Simulation summary

Within PBEsol, the (110) facet of Ti3TaCoAl5 (P4mm) (7.9-Å-thick slab) is found to have a calculated band-gap energy of 0.0 eV.